Compound & Space group & System & Theory & Remark & Result \\
\hline
LaTlS₂ & R3̄m & - & WC & - & theoretical band gap 1.96 eV \\
MgGeP₂ & P4̄m2 & -1.5% uniaxial deformation along [100] & DFT (PBEsol) & - & strain-induced change in total energy 1.669 meV atom⁻¹; longitudinal stress in uniaxial tension (+) or compression (−) -1.640 GPa \\
ordered ZnS₀.₄Se₀.₂Te₀.₄ & R3m & +1% uniaxial deformation along [11̄00] & MACE-MPA-0+D3(BJ) (machine-learned potential) & - & V/N 23.7 Å³ per atom \\
Rb4HIBr2 & P2/m & - & PBEsol+D3(BJ) & doubtful: it includes the strain energy of another functional's geometry & ΔEf -1.45 eV/atom \\
K₂NaSbO₄ & I4̄ & - & DFT (PBEsol) & without LO-TO splitting & highest optical phonon frequency at Γ 698 cm-1 \\
Rh₃PtAl₄ & Pmmm & - & r2SCAN meta-GGA & - & softest optical mode frequency at q = 0 (negative if unstable) 96.47 cm-1 \\
YTaB₄ & P6/mmm & - & RPA@r2SCAN & - & ΔEf -0.78 eV/atom \\
V₅RuSi₂ & P4̄m2 & - & DFT (PBEsol) & - & V/N 12.5 Å³ per atom \\